Computed values

AgTaO₃/SrZrO₃ interface, coherently strained to (001)-oriented NdScO₃ by a dielectric-dependent hybrid with spin–orbit coupling (remark: this method failed a lab check: barrier for electrons) => conduction band offset Ec(second layer) − Ec(first layer) 1.55 eV
In0.4375Ga0.5625As/Al0.25Ga0.75As0.1875P0.5625Sb0.25 on GaAs(001) by HSE06 with spin–orbit coupling => conduction band offset Ec(second layer) − Ec(first layer) 0.647 eV, valence band offset Ev(first layer) − Ev(second layer) 0.169 eV, computed bandgap of the first layer 0.784 eV, computed bandgap of the second layer 1.60 eV
InAs/In₀.₇₅Al₀.₂₅As₀.₂₅P₀.₇₅ interface, coherently strained to (001)-oriented InP by HSE06 with spin–orbit coupling => conduction band offset Ec(second layer) − Ec(first layer) 0.682 eV, valence band offset Ev(first layer) − Ev(second layer) 0.552 eV, computed bandgap of the first layer 0.319 eV, computed bandgap of the second layer 1.55 eV
GaSb₀.₂₅As₀.₇₅/Ga₀.₂₅In₀.₇₅As interface, coherently strained to (001)-oriented In₀.₃₇₅Al₀.₆₂₅As by HSE06 with spin–orbit coupling => conduction band offset Ec(second layer) − Ec(first layer) -0.429 eV, valence band offset Ev(first layer) − Ev(second layer) 0.148 eV, computed bandgap of the first layer 0.742 eV, computed bandgap of the second layer 0.460 eV
Ga₀.₄₃₇₅In₀.₅₆₂₅As/In₀.₆₂₅Al₀.₃₇₅As₀.₅P₀.₅ interface, coherently strained to (001)-oriented InP by HSE06 with spin–orbit coupling => conduction band offset Ec(second layer) − Ec(first layer) 0.584 eV, valence band offset Ev(first layer) − Ev(second layer) 0.396 eV, computed bandgap of the first layer 0.601 eV, computed bandgap of the second layer 1.58 eV
Mg₀.₈₁₂₅Hg₀.₁₈₇₅S/MgSe interface, coherently strained to (110)-oriented Zn₀.₆₂₅Cd₀.₃₇₅Se by HSE06 with spin–orbit coupling => conduction band offset Ec(second layer) − Ec(first layer) 0.756 eV, valence band offset Ev(first layer) − Ev(second layer) -0.181 eV, computed bandgap of the first layer 2.98 eV, computed bandgap of the second layer 3.55 eV
In0.125Ga0.875As/In0.125Ga0.875As0.6875Sb0.3125 on GaAs(001) by HSE06 with spin–orbit coupling => conduction band offset Ec(second layer) − Ec(first layer) 0.112 eV, valence band offset Ev(first layer) − Ev(second layer) -0.457 eV, computed bandgap of the first layer 1.09 eV, computed bandgap of the second layer 0.745 eV
Ge/ZnSe interface, coherently strained to (110)-oriented Ge by HSE06 with spin–orbit coupling (remark: this method failed a lab check: barrier for electrons) => conduction band offset Ec(second layer) − Ec(first layer) 0.0484 eV; vs experimental value: the interface of Ge with ZnSe: conduction band offset 0.51 eV (ZnSe's edge is the higher, average of several measurements, amorphous and crystalline Ge, photoemission)
GaN/Ga0.4375Al0.5625N interface, coherently strained to (101̄0)-oriented Ga0.4375Al0.5625N by HSE06 with spin–orbit coupling => conduction band offset Ec(second layer) − Ec(first layer) 0.591 eV, computed bandgap of the first layer 3.39 eV, computed bandgap of the second layer 4.48 eV
Ge₀.₁₂₅Si₀.₈₇₅/Ge₀.₃₇₅Si₀.₆₂₅ interface, coherently strained to (001)-oriented Si₀.₇₅Ge₀.₂₅ by HSE06 with spin–orbit coupling => conduction band offset Ec(second layer) − Ec(first layer) 0.184 eV, valence band offset Ev(first layer) − Ev(second layer) -0.205 eV, computed bandgap of the first layer 0.997 eV, computed bandgap of the second layer 0.976 eV
In0.8125Ga0.1875As0.6875P0.3125/In0.25Al0.75As on InP(001) by HSE06 with spin–orbit coupling => conduction band offset Ec(second layer) − Ec(first layer) 0.780 eV, valence band offset Ev(first layer) − Ev(second layer) 0.245 eV, computed bandgap of the first layer 0.728 eV, computed bandgap of the second layer 1.75 eV